First-principles data

Compound  Space group  Functional  Shear sound speed (polycrystalline) [km/s]  θ_D from elastic constants [K]
RuCu₃Ni₂Pt₂  Fmmm  PET-OMat-S (machine-learned potential)  2.346  334.5
RhInLi₂O₄  P2/m  HSE06 hybrid DFT  2.849  440.1
Zn₄HgTe₄S  I4̄  r2SCAN meta-GGA  1.995  219.4
ordered AlAs₀.₂₅Sb₀.₇₅  P3m1  DFT-LDA  2.791  308.8
Rb2InBiIBr5  P1  r2SCAN meta-GGA  1.009  97.68
Sn₃Ge₃Se₃STe₂  Cm  PET-OMAD-S (machine-learned potential)  1.877  211.8
ordered Ba₀.₇₅Sr₀.₂₅Si₂  R32  GGA-PBEsol  2.933  335.2
Sr2Br3Cl  P-4m2  PET-OMAD-S (machine-learned potential)  1.579  168.0
Cd₂Pt₄YCa₃  C2  PET-OMAD-S (machine-learned potential)  1.833  220.2
RbK3AuICl2  Pm  GGA-PBEsol  1.455  146.1
Zn₂Cd₂STeSe₂  Amm2  Stillinger-Weber (force field)  2.417  271.5
GaAl3PN3  Pm  r2SCAN meta-GGA  5.125  728.1